1. C2Ge2HfSi3 in Cmm2: PET-MAD-S 1.6 (machine-learned potential) lowest optical phonon at the zone centre (negative if imaginary) 73.11 cm⁻¹
2. YSc3InN5 in Imm2: SCAN electron effective mass 0.34 electron masses
3. WMoS2Te2 in P-6m2: r2SCAN+rVV10 elastic constant C44 18.05 GPa, Poisson's ratio (Hill average) 0.228
4. C2SiTa in R3m, -1.6% uniaxial strain along [1-100]: r2SCAN meta-GGA density of states within about 0.2 eV of the Fermi level 0.369 states/eV per atom, mean Fermi velocity 3.709 10⁵ m/s, energy relative to the unstrained cell 3.652 meV/atom, uniaxial stress, positive in tension -5.831 GPa